Cohesive energy: theory against experiment

Th3P4-type La3S4. Calculations give 5.84 eV/atom with DFT-r2SCAN, 6.07 eV/atom with r2SCAN+rVV10 and 5.74 eV/atom with DFT-PBE. In the lab it is 971.2 kcal/mol, or 6.016 eV per atom.

tetragonal In2S3. Calculations give 3.68 eV/atom with r2SCAN+rVV10 and 3.5 eV/atom with DFT-r2SCAN. Measurements give 3.45 eV per atom (heats of formation).

zinc-blende BeS. Calculations give 4.72 eV/atom with r2SCAN+rVV10, 4.571 eV/atom with AFQMC, 4.4 eV/atom with diffusion Monte Carlo, on the r2SCAN structure, 4.47 eV/atom with DFT-PBE, 4.41 eV/atom with diffusion Monte Carlo on cohesion (with LDA's fixed nodes), 4.29 eV/atom with RPA, on the r2SCAN structure, 4.6 eV/atom with DFT-r2SCAN and 4.59 eV/atom with AFQMC, on the r2SCAN structure. Experiment gives 824 kJ/mol, or 4.27 eV per atom (heats of formation), 200.8 kcal/mol, or 4.354 eV per atom (zincblende) and 199.7 kcal/mol, or 4.33 eV per atom.

monoclinic Ga2S3. Calculations give 3.58 eV/atom with the RPA on formation and cohesion (on r2SCAN's orbitals), 3.72 eV/atom with DFT-r2SCAN, 3.56 eV/atom with DFT-PBE, 3.49 eV/atom with the RPA on formation and cohesion (on PBEsol's orbitals) and 3.87 eV/atom with r2SCAN+rVV10. Measurements give 3.92 eV per atom (heats of formation).

chalcopyrite AgInSe2 (I-42d). Calculations give 3.3 eV/atom with r2SCAN+rVV10, 3.12 eV/atom with DFT-r2SCAN, 2.99 eV/atom with the RPA on formation and cohesion (on r2SCAN's orbitals) and 2.94 eV/atom with DFT-PBE. Experiment gives 3.122 eV per atom (heat of atomization).

CdCl2 (R-3m). Calculations give 2.49 eV/atom with diffusion Monte Carlo, on the r2SCAN+rVV10 structure, 2.61 eV/atom with AFQMC, on the r2SCAN+rVV10 structure, 2.43 eV/atom with RPA, on the r2SCAN+rVV10 structure, 2.58 eV/atom with DFT-r2SCAN and 2.75 eV/atom with r2SCAN+rVV10. Experiment gives 2.57 eV per atom (heats of formation) and 177.6 kcal/mol, or 2.567 eV per atom (298 K).

Ag2Te (P21/c). Calculations give 2.53 eV/atom with DFT-PBE. Experiment gives 2.82 eV per atom (heats of formation).

α-Sn. Calculations give 3.26 eV/atom with DFT-r2SCAN, 3.47 eV/atom with r2SCAN+rVV10, 3.17 eV/atom with DFT-PBE and 3.34 eV/atom with the RPA on formation and cohesion (on r2SCAN's orbitals). Experiment gives 72 kcal/mol, or 3.12 eV per atom (grey tin, diamond structure, enthalpy of atomisation at 298 K).

α-Na3PO4. Calculations give 4.62 eV/atom with DFT-r2SCAN. Measurements give 3550.7 kJ/mol, or 4.6 eV per atom (enthalpy of atomisation at 298.15 K).

MoB-type WB. Calculations give 7.69 eV/atom with DFT-PBE, 7.46 eV/atom with DFT-r2SCAN and 7.74 eV/atom with r2SCAN+rVV10. In the lab it is 7.73 eV per atom (tetragonal, atomization energy from thermochemical data at 298 K).

rock-salt LaN (Fm-3m). Calculations give 5.88 eV/atom with DFT-r2SCAN, 6.1 eV/atom with r2SCAN+rVV10 and 6.03 eV/atom with DFT-PBE. Experiment gives 289 kcal/mol, or 6.27 eV per atom (six-coordinate structure), 1205 kJ/mol, or 6.244 eV per atom (heats of formation) and 6.26 eV per atom.

epsilon-TaN (P-62m). Calculations give 7.73 eV/atom with DFT-r2SCAN, 7.67 eV/atom with the RPA on formation and cohesion (on r2SCAN's orbitals), 8 eV/atom with r2SCAN+rVV10 and 7.87 eV/atom with DFT-PBE. Experiment gives 7.8 eV per atom (hexagonal, atomization enthalpy at 298 K, thermochemical cycle).

cubic Co3O4. Calculations give 5.01 eV/atom with DFT-r2SCAN, 5.18 eV/atom with r2SCAN+rVV10 and 4.96 eV/atom with DFT-PBE. Experiment gives 3162 kJ/mol, or 4.682 eV per atom (standard enthalpy of atomisation at 298 K) and 4.6535 eV per atom (cubic, 0 K).

anti-bixbyite Mg3N2. Calculations give 3.97 eV/atom with r2SCAN+rVV10, 3.86 eV/atom with DFT-r2SCAN and 3.761 eV/atom with diffusion Monte Carlo on cohesion (with LDA's fixed nodes). In the lab it is 442.96 kcal/mol, or 3.8417 eV per atom (enthalpy of atomisation at 298.15 K) and 439.58 kcal/mol, or 3.8124 eV per atom (0 K).

α-As2Te3 (C2/m). Calculations give 2.46 eV/atom with the RPA on formation and cohesion (on r2SCAN's orbitals), 2.51 eV/atom with DFT-r2SCAN, 2.59 eV/atom with diffusion Monte Carlo on cohesion (with LDA's fixed nodes), 2.65 eV/atom with DFT-PBE and 2.73 eV/atom with r2SCAN+rVV10. In the lab it is 2.64 eV per atom (heats of formation).

cotunnite (PbCl2) (Pnma). Calculations give 3.2 eV/atom with DFT-r2SCAN, 3.37 eV/atom with r2SCAN+rVV10, 3.12 eV/atom with RPA, on the r2SCAN+rVV10 structure and 3.37 eV/atom with diffusion Monte Carlo, on the r2SCAN+rVV10 structure. Experiment gives 797.8 kJ/mol, or 2.756 eV per atom (298.15 K, atomisation enthalpy at 298 K).